When NbCr2Se2S4 [Cm] is calculated with rev-vdW-DF2, the formation energy is -0.78 eV per atom.
When Y3Sc2AlN6 [C2/m] is calculated with LDA (remark: doubtful: it includes the strain energy of another functional's geometry), the formation energy is -2.00 eV per atom.
We ran r2SCAN on Hf4Ti3C2N5 [R3m] and found that its formation energy is -1.68 eV per atom.
When Mg2CdS2Se [Cmc2_1] is calculated with r2SCAN, the formation energy is -1.34 eV per atom.
We ran PBEsol on Cd8Te3Se4S [Cm] and found that its formation energy is -0.48 eV per atom.
We ran MACE-MPA-0+D3(BJ) (machine-learned potential) on CsRb3Ca2H8 [Amm2] and found that its formation energy is -0.46 eV per atom.
We ran r2SCAN on ZnCd4SeSTe3 [Cm] and found that its formation energy is -0.62 eV per atom.
We ran r2SCAN on TbTlSe2 [R-3m] and found that its formation energy is -1.55 eV per atom.
We ran revTPSS on CsRb3C4O4 [Amm2] (remark: doubtful: it includes the strain energy of another functional's geometry) and found that its formation energy is -0.84 eV per atom.
When Fe2Pd7 [Fmmm] is calculated with r2SCAN, the formation energy is -0.16 eV per atom.
When BaMg2AgGa [I4mm] is calculated with PBEsol, the formation energy is -0.27 eV per atom.
We ran optB86b-vdW on Sr2Mn4SiGe3 [Amm2] (remark: doubtful: it includes the strain energy of another functional's geometry) and found that its formation energy is -0.22 eV per atom.